Calculated properties

RPBE + harmonic transition-state theory on rescaled rev-vdW-DF2 geometries and vibrations predicts that outward N diffusion at the Si/Ti-terminated (131) facet of C54-TiSi$_2$ (lattice labelled with a < b < c, θ = 1.4 N atoms nm⁻², segregation from the preferred site no more than 2.15 Å deep to the preferred surface site) (remark: not checked against measurements; almost no barrier, so only a formal rate) has a lg(k/s⁻¹) at 200 °C of 13.0, a lg(k/s⁻¹) at 300 °C of 13.1 and a lg(k/s⁻¹) at 400 °C of 13.1.

RPBE + harmonic transition-state theory on rescaled rev-vdW-DF2 geometries and vibrations gives outward diffusion of O at the Ru(0001) surface (the most weakly bound atom of an adsorbed layer of 10.5 O atoms/nm² (6 per cell), with the others left on the surface, from its most stable site 2.15 to 4.3 Å deep to that up to 2.15 Å deep) (remark: not checked against measurements) a lg(k/s⁻¹) at 200 °C of 0.2, a lg(k/s⁻¹) at 300 °C of 2.5 and a lg(k/s⁻¹) at 400 °C of 4.1.

BEEF-vdW + harmonic transition-state theory on rescaled rev-vdW-DF2 geometries and vibrations gives outward H diffusion at Mo(111) (H at 1.9 at./nm², from its strongest binding site 2.15 to 4.3 Å under the surface to its strongest up to 2.15 Å under it, uncorrected for tunneling) (remark: the same calculation in rev-vdW-DF2 missed its lab check) a lg(k/s⁻¹) at 200 °C of 10.8, a lg(k/s⁻¹) at 300 °C of 11.2 and a lg(k/s⁻¹) at 400 °C of 11.5.